First-principles data

| Compound | System | Method | Remark | Ionization energy shift with respect to the bare film (referenced to the bulk band edge, average of both faces) [eV] |
|---|---|---|---|---|
| freestanding (101)-oriented Hf0.5Zr0.5O2 thin film 8 cation layers thick, cut from the ferroelectric orthorhombic Pca2_1 phase | polar axis c, Hf and Zr in alternate planes, with 3 H2O taken up on each face per 37 Å² cell | one-shot HSE06 on r2SCAN+rVV10 orbitals and geometries | not checked against measurements; the bare film is only metastable; it may have no barrier to the lower form; sensitive to the arrangement of H; only metastable | -0.40 |